Crystal & Case & Method & Result \\
\hline
first-order saddle point along the gas-phase oxidative-addition pathway from RhCl(PF₃) + H₂S to RhH(SH)Cl(PF₃) & on the singlet potential energy surface & ωB97X-D3(BJ) & S···H separation in the bond undergoing cleavage 1.70 Å; S–H Mayer BO (bond being broken) 0.42; length of the forming Rh–S bond 2.31 Å; Rh–S Mayer bond order (forming bond) 0.82; length of the forming Rh–H bond 1.59 Å; Rh–H Mayer bond order (forming bond) 0.58 \\
the gas-phase oxidative addition Ru(cymene) + H2S → RuH(cymene)(SH) & cymene: p-cymene & ωB97X-D3(BJ) & d(S–H) of the broken bond in the product 2.66 Å; Mayer bond order (MBO) of the cleaved S–H bond in the product 0.04; newly formed Ru–S bond distance in the product 2.24 Å; BO_Mayer(Ru–S) of the new bond in the product 1.15; newly formed Ru–H bond distance in the product 1.61 Å; BO_Mayer(Ru–H) of the new bond in the product 0.91 \\